Calculated properties

Q: What does r2SCAN ΔSCF give for a Zn atom (with a share of the trapped electrons; neighbours O at 1.92 and 1.95 Å; nearest metal In at 2.53 Å; 2.09 Å from the defect) at an O vacancy (charge 0; the missing O was bonded to 2 In and 1 Zn; nearest metals In at 1.8 Å, Zn at 2.1 Å, In at 2.5 Å, Ga at 3.1 Å and Ga at 3.6 Å) in amorphous InGaZnO4 of low density (5.24 g/cm³) (remark: not checked against measurements; a learned potential made the glass)?
A: The core-electron binding energy shift ΔCEBE of Zn 2p from the Zn mean in the defect-free film is 0.64 eV.

Q: What does HSE06 ΔSCF on r2SCAN geometries give for a Zn atom (with a share of the trapped electrons; neighbours O at 1.91, 1.95 and 2.02 Å; nearest metal In at 2.60 Å; 2.06 Å from the defect) at an O vacancy holding one H (charge -1; as H on metal; the missing O was bonded to 2 Ga and 1 Zn; nearest metals In at 1.8 Å, Zn at 2.1 Å, Ga at 2.7 Å, In at 3.0 Å and Ga at 3.1 Å) in amorphous mixed oxide of indium, gallium and zinc in the atomic proportions 1:1:2 (remark: not checked against measurements; a learned potential made the glass; it may ionize in a larger cell; metals trap two of the electrons, and in HSE06 such forms are almost never as stable as charge +1; without the cell's charged background, about 0.2 eV higher per unit of positive charge)?
A: The core-electron binding energy shift ΔCEBE of Zn 2p from the Zn mean in the defect-free film is -0.46 eV.

Task: estimate the HSE06 ΔSCF on r2SCAN geometries result for a Zn atom (neighbours O at 1.98, 2.00, 2.03 and 2.06 Å; nearest metal Zn at 2.81 Å; 2.42 Å from the defect) at interstitial H (charge +1; as a hydroxyl; nearest metals Zn at 2.4 Å, Zn at 2.4 Å, Zn at 2.4 Å, In at 2.5 Å and In at 2.7 Å) in amorphous In-Zn-O with In:Zn = 1:3 (remark: not checked against measurements; a learned potential made the glass; without the cell's charged background, about 0.2 eV higher per unit of positive charge).
Answer: core-electron binding energy shift ΔCEBE of Zn 2p from the Zn mean in the defect-free film 0.21 eV

Q: What does r2SCAN ΔSCF give for a Zn atom (with a share of the trapped electrons; neighbours O at 1.94, 2.00 and 2.16 Å; nearest metal Zn at 2.54 Å; 3.7 Å from the defect) at interstitial H (charge -1; as a hydroxyl; nearest metals Zn at 2.4 Å, Zn at 2.4 Å, Zn at 2.6 Å, Zn at 2.6 Å and Zn at 3.3 Å) in amorphous Ga-Zn oxide (Ga:Zn = 1:5) (remark: not checked against measurements; a learned potential made the glass; it may ionize in a larger cell; metals trap two of the electrons, and in HSE06 such forms are almost never as stable as charge +1; includes a lasting rearrangement of the glass; without the cell's charged background, about 0.2 eV higher per unit of positive charge)?
A: The core-electron binding energy shift ΔCEBE of Zn 2p from the Zn mean in the defect-free film is -0.09 eV.

Task: estimate the PBEsol ΔSCF on r2SCAN geometries result for Se on O's site in wurtzite ZnO [P63mc] (charge 0, atom: Zn with 3 O at 1.96 to 1.97 Å and 1 Se at 2.33 Å, 2.3 Å from the defect) (remark: such values missed their lab check, which had only other elements).
Answer: Zn 2p binding energy shift with respect to the pristine bulk 0.15 eV